Computed values

DFT (PBEsol) gives polydymite (Ni₃S₄) ([111] axis strained by +3%, remaining dimensions unchanged) a D(E) averaged from about 0.4 eV below to about 0.4 eV above E_F of 0.624 states/eV per atom, an elastic strain energy of 7.883 meV per atom and a uniaxial tensile stress (negative in compression) of 5.590 GPa.
DFT (PBEsol) predicts that RhCoAs [Pnma] (uniaxial strain ε = +1.2% along [010]) has a D(E) averaged from about 0.4 eV below to about 0.4 eV above E_F of 0.858 states/eV per atom, a spin polarisation near the Fermi level of -20.54 % and a largest local spin magnetic moment μ_spin of 0.342 Bohr magnetons.
GFN1-xTB (tight binding) gives PbSi₅C₃Ge₃ [P3m1] ([11̄00] axis strained by +2.25%, remaining dimensions unchanged) a D(E) averaged from about 0.4 eV below to about 0.4 eV above E_F of 0.107 states/eV per atom, an elastic strain energy of 4.279 meV per atom and a uniaxial tensile stress (negative in compression) of 3.356 GPa.
DFT (PBEsol) gives SnSi7C5Ge3 [Pm] (+1.5% biaxial strain in the (010) plane) a D(E) averaged from about 0.4 eV below to about 0.4 eV above E_F of 0.201 states/eV per atom, an elastic strain energy of 5.013 meV per atom and a half-trace of the in-plane stress tensor (compression negative) of 3.877 GPa.
DFT-LDA predicts that ordered W₀.₅Mo₀.₅SeTe [Pm] (uniaxial strain ε = +1% along [100]) has a D(E) averaged from about 0.4 eV below to about 0.4 eV above E_F of 0.322 states/eV per atom.
DFT (PBEsol) gives BaSrAu10 [P6/mmm] a D(E) averaged from about 0.4 eV below to about 0.4 eV above E_F of 0.371 states/eV per atom.
DFT (PBE) predicts that Co₅Pd₃Si₂Ge₂ [Pmm2] has a D(E) averaged from about 0.4 eV below to about 0.4 eV above E_F of 0.792 states/eV per atom, a spin polarisation near the Fermi level of -18.39 % and a largest local spin magnetic moment μ_spin of 0.656 Bohr magnetons.
DFT-LDA predicts that MoSTe [P3m1] (+1% equibiaxial strain in (0001)) has a D(E) averaged from about 0.4 eV below to about 0.4 eV above E_F of 0.126 states/eV per atom.